According to r²SCAN+rVV10, K2MoBr4F2 in I4/mmm has a net magnetization of 0.0 μB/atom.

At the DFT-r2SCAN level, Na2Rh6Tl2Pb3 in P3m1 shows a net magnetization of 0.0 μB/atom.

According to DFT-r2SCAN, Li2FeN2 in Ibam has a net magnetization of 0.0 μB/atom.

According to r²SCAN+D4, C4H8N2S2 in C2/c has a net magnetization of 0.0 μB/atom.

According to r²SCAN+rVV10, BiCdO2I in Cc has a net magnetization of 0.0 μB/atom.

According to DFT-r2SCAN, HfPdAu in P4/nmm has a net magnetization of 0.0 μB/atom.

According to DFT-r2SCAN, Li3Mn3CN2 in P4/nmm has a net magnetization of 0.0 μB/atom.

At the DFT-r2SCAN level, YNiGaGe2 in Cmmm shows a net magnetization of 0.0 μB/atom.